Simulation summary

ordered Sn₀.₅Ge₀.₅O₂(100) in No. 47, 7.6 Å thick film
functional: DFT-r2SCAN
computed minimum vertical band gap: 0.954 eV

SnTeS₄ in No. 31, 2D form, 2-layer
functional: HSE06+D3(BJ)
computed minimum vertical band gap: 1.597 eV
reciprocal of the direction-averaged inverse hole effective mass: 0.513 mₑ

Rb₂CdSbH in No. 11
functional: vdW-DF2
computed minimum vertical band gap: 1.281 eV

LiSrP in P-6m2, (11-20) surface, 8.5 Å film
functional: DFT-HSE06
computed minimum vertical band gap: 1.009 eV

CsLiCdTe₂(100) in No. 119, 6.9 Å thick film
functional: N12-SX
computed minimum vertical band gap: 2.103 eV

ordered Cs₀.₅K₀.₅NaTe(101̄0) in No. 164, 13.9 Å thick film
functional: AM05
computed minimum vertical band gap: 1.486 eV

As2O3 in C2, sheet, 1 layer
functional: HSE12s
computed minimum vertical band gap: 5.646 eV
measured: bulk As2O3 (monoclinic, P21/c): band gap 4.0 eV

Y2ScIn3Se6 in C2/m
functional: HISS
computed minimum vertical band gap: 1.674 eV
reciprocal of the direction-averaged inverse hole effective mass: 0.219 mₑ

tetragonal AgTaO₃(100), 5.5 Å thick film
functional: GW (G0W0 from r2SCAN)
computed minimum vertical band gap: 4.977 eV

LiYPo₂ in No. 166
functional: DFT-PBEsol
computed minimum vertical band gap: 1.687 eV

RbZnI₃(001) in No. 12, 11.7 Å thick film
functional: DFT-HSE06
computed minimum vertical band gap: 4.458 eV

Hf₃S₄SeTe in No. 8
functional: r2SCAN+D3(BJ)
computed minimum vertical band gap: 0.599 eV

ScBr₃ in No. 148, 2D form, 3-layer
functional: HSE06+D3
remark: doubtful: the cell may not be fully relaxed
computed minimum vertical band gap: 4.519 eV
measured: bulk ScBr3 (R-3): optical gap 3.5 eV (p to d band edge, approximate, optical absorption)

RbAgHgTe₂ in No. 12
functional: r2SCAN+SOC
computed minimum vertical band gap: 0.417 eV

Cs2SCl4Br2 in I4/mmm, (101) surface, 11.9 Å film
functional: r2SCAN+D3(BJ)+SOC
computed minimum vertical band gap: 2.183 eV

BaGeAs₂(110) in No. 122, 7.9 Å thick film
functional: DFT-PBEsol
computed minimum vertical band gap: 1.054 eV